Simulation summary

two-layer pseudowollastonite (calcium metasilicate), +2% biaxial strain in the (001) plane, other dimensions held by hybrid DFT (HSE06) => computed smallest direct gap 6.391 eV
Cu5Ag (No. 123), +0.75% uniaxial strain along [110] by DFT (r2SCAN) => volume 12.5 Å³ per atom
IrBaSiO6 (No. 149), +1% uniaxial strain along [11-20] by optB86b-vdW => density of states within about 0.2 eV of the Fermi level 0.646 states/eV per atom, spin polarisation near the Fermi level 28.16 %, largest spin moment on one atom 0.772 μB
AlNbW2 (No. 131) by DFT-PBEsol => resistivity at 300 K 52.5 μΩ cm
BaCd2Pb3S6 (C2/m) by MS0 (remark: doubtful: it includes the strain energy of another functional's geometry) => energy of formation -0.78 eV per atom
Ag3Ru5 (No. 38) by DFT-PBEsol => volume 14.8 Å³ per atom
Mg2Hg2Sr (No. 139) by MACE-MPA-0 (machine-learned potential) => volume 27.0 Å³ per atom
Ga2CuAgSe4 (No. 82), at 4 GPa by DFT-PBEsol => volume 21.7 Å³ per atom